First-principles data

DFT (PBEsol) gives the (11-20) face of strontium magnesium arsenide (SrMg2As2) (space group P-3m1) (film thickness 4.4 Å) a valence band maximum below the vacuum level of 4.37 eV.
hybrid DFT (HSE06) gives the (11-20) face of mercury zinc sulfide (HgZn2S3) (space group P3m1) (film thickness 9.7 Å) a valence band maximum below the vacuum level of 6.42 eV.
DFT (r2SCAN) gives the (100) face of rubidium iridium oxide (Rb4IrO4) (space group I4/m) (film thickness 16.3 Å) (remark: not the ground state) a valence band maximum below the vacuum level of 1.36 eV.
r2SCAN+rVV10 predicts that a two-dimensional crystal of CoTeI (space group P21/m) (1 monolayer) has a valence band maximum below the vacuum level of 5.19 eV.
DFT (LDA) gives a two-dimensional crystal of ScOCl (space group Pmmn) (3 ML) a valence band maximum below the vacuum level of 8.46 eV.
DFT (r2SCAN) predicts that the (110) face of ScCuSnSe2Te (space group Cmcm) (film thickness 11.3 Å) has a valence band maximum below the vacuum level of 5.25 eV.
hybrid DFT (HSE06) gives the (110) surface of In2SnSe (space group I-42d) (9.0 Å film) a valence band maximum below the vacuum level of 4.81 eV.
rVV10 predicts that a sheet of Hf2Se3Te (space group Pm) (1 layer) has a valence band maximum below the vacuum level of 5.09 eV.